Computed values

Al on Hf's site next to Si on Hf's site in HfO2 in Pca21 (charge 0, spin 1/2, about C1 symmetry, nucleus: O with 1 Al at 1.95 Å and 2 Hf at 2.25 to 2.41 Å, with the most spin) was studied in DFT-HSE06 (remark: a lower, rearranged state exists; the electron may be partly the host's own), where its net p spin on the atom (in its PAW sphere) equals 0.635 electrons.

Ni_Zr in monoclinic O₂Zr in P2₁/c, No. 14 (charge +2, spin 1, about C1 symmetry, nucleus: O with 1 Ni at 2.00 Å and 3 Zr at 2.19 to 2.66 Å, 2.93 Å from the atom with the most spin) was studied in DFT-HSE06 (remark: a lower, rearranged state exists), where its net p spin on the atom (in its PAW sphere) equals 0.074 electrons.